{"formula": "rock-salt BaSe", "sg": "Fm-3m", "case": "(210) surface, ending in BaSe over BaSe", "xc": "r2SCAN+rVV10", "surface formation energy [J/m^2]": 0.6}
{"formula": "monoclinic ZrO2", "sg": "P21/c", "case": "C on O's site next to Sc on Zr's site", "xc": "r²SCAN", "E(d = 4.63 Å) − E(nearest pair) for q = -3 (lowest found) [eV]": -0.36, "E(d = 4.94 Å) − E(nearest pair) for q = -3 (lowest found) [eV]": -0.39}
{"formula": "Mg2NbN3", "sg": "C2/c", "case": "H interstitial (H_i)", "xc": "HSE06", "transition level (+1/−1) above Ev [eV]": 2.00, "transition level (+1/−1) below Ec [eV]": 0.30}
{"formula": "marcasite-type CoSe2", "case": "Si in dilute solid solution", "xc": "r²SCAN", "remark": "it replaces Se", "dissolution enthalpy under solute-saturated conditions [eV]": 1.02, "ΔV on adding the solute [Å³ per solute atom]": -9.4}
{"formula": "BaF4", "sg": "P21/m", "case": "(101) surface, ending in 0.5 F (out of 2 F) over 1.5 F (out of 2 F) and Ba, from the bulk band edges", "xc": "HSE06", "ionisation energy [eV]": 8.9}
{"formula": "MgHg2Cd2Se5", "sg": "I-4m2", "case": "(100) surface, top layer MgHg2Cd2Se5, then MgHg2Cd2Se5", "xc": "r2SCAN+rVV10", "calculated surface bandgap Eg [eV]": 0.50}
{"formula": "Na2Li(NH2)3", "sg": "P42/m", "case": "missing Li atom (V_Li), in equilibrium with the phases into which the crystal would decompose", "xc": "r2SCAN with HSE06 band edges", "remark": "further charges may be stable", "formation energy (EF = Eg/2) [eV]": 1.73}
{"formula": "rhombohedral LaAlO3", "sg": "R-3c", "case": "Si-Si pair (Si_Al–Si_Al)", "xc": "PBE0", "complex binding energy (isolated defects minus complex) for (Si_Al-Si_Al)^{••} from Si_Al^{•} + Si_Al^{•} [eV]": -0.23}
{"formula": "BaZnAsF", "sg": "P4/nmm", "case": "missing Ba atom (V_Ba), in the growth that favours it most", "xc": "r2SCAN with HSE06 band edges", "defect formation energy at the valence band maximum (q = 0) [eV]": 2.44, "defect formation energy at the valence band maximum (q = -1) [eV]": 2.48, "defect formation energy at the valence band maximum (q = -2) [eV]": 2.63}
{"formula": "SnxBa1−xTe (x = 0.743)", "sg": "Fm-3m", "case": "random solid solution", "xc": "r2SCAN+rVV10", "formation enthalpy [eV atom⁻¹]": -0.7}
{"formula": "LiPaI4", "sg": "C2/m", "xc": "r2SCAN+rVV10", "area-normalized exfoliation energy [meV/Å^2]": 12.0, "energy per atom required to isolate a layer from the bulk [meV per atom]": 63, "exfoliation energy relative to a lower-energy bulk stacking [meV/Å^2]": 12.4}
{"formula": "ordered MgSe0.75S0.25", "sg": "Pmn21", "case": "(100) surface, top layer Mg2SeS, then Mg2Se2, from the bulk band edges", "xc": "r2SCAN+rVV10", "conduction band minimum below the vacuum level [eV]": 3.0}
{"formula": "RhSi", "sg": "Pnma", "case": "(011) surface, top layer Si, then Rh", "xc": "r²SCAN", "displacement of surface silicon atoms away from the middle of the slab [Å]": -0.29}
{"formula": "Pr9Ga4", "sg": "I4/m", "case": "(110) surface, ending in Pr over Ga", "xc": "r²SCAN", "electron work function [eV]": 3.0}
{"formula": "Ti2Ni2Ir2ZnAl", "sg": "P-4m2", "case": "(100) surface, top layer TiNiIrAl, then TiNiIrZn", "xc": "r²SCAN", "electron work function [eV]": 4.5}
{"formula": "chalcopyrite CuGaSe2", "sg": "I-42d", "case": "Si replacing Ga (Si_Ga)", "xc": "HSE06", "remark": "further charges may be stable", "donor level (+1/0) above Ev [eV]": 1.41, "donor ionization energy (+1/0) [eV]": 0.01}